We ran r2SCAN+rVV10 on the (001) surface of thorium tin nitride (Th2Sn5N2) (I4/mmm) and found that its work function φ is 4.4 eV.
When the (110) Sc2PS surface (P4/mmm) is calculated with r²SCAN, the work function φ is 3.3 eV.
When the (11-20) surface of hafnium beryllium germanide (HfBeGe) (P-6m2) is calculated with GGA-PBEsol, the work function φ is 4.6 eV.
We ran r²SCAN on the (221) surface of Cu3Ga intermetallic (Pm-3m) and found that its work function φ is 4.6 eV.
We ran r²SCAN on the (0001) Ge2Te3 surface (P-31m) and found that its work function φ is 5.1 eV.
We ran r²SCAN on the (123) surface of niobium germanide (Nb19Ge5) (Pmmm) and found that its work function φ is 3.8 eV.
When the (102) surface of titanium vanadium carbide (TiVC2) (Pmmn) is calculated with GGA-PBEsol, the work function φ is 4.1 eV.
When the (201) surface of ZrTi3 intermetallic (Pmmn) is calculated with r²SCAN, the work function φ is 3.7 eV.
We ran GGA-PBEsol on the (210) surface of lithium copper silicide (LiCuSi) (Pnma) and found that its work function φ is 3.1 eV.
When the (001) surface of Nb9Bi intermetallic (P4/mmm) is calculated with r²SCAN, the work function φ is 4.5 eV.
When the (110) surface of FeNiPt intermetallic (Imm2) is calculated with r²SCAN, the work function φ is 5.1 eV.
We ran r2SCAN+rVV10 on the (11-1) surface of titanium tungsten oxide (TiWO4) (C2/m) and found that its work function φ is 4.2 eV.
When the (210) surface of FeSb2 (Pnnm) (no spin) is calculated with GGA-PBEsol, the work function φ is 4.5 eV.
When the (001) surface of tantalum monoboride (TaB) (I41/amd) is calculated with r²SCAN, the work function φ is 4.9 eV. When TaB (Cmcm) is measured, the work function is 2.9 eV.
We ran r²SCAN on the (2-1-16) Ca3La6BiP2S6 surface (R-3) and found that its work function φ is 2.5 eV.
We ran r²SCAN on the (130) surface of CoGaAl2 intermetallic (Cmcm) and found that its work function φ is 4.4 eV.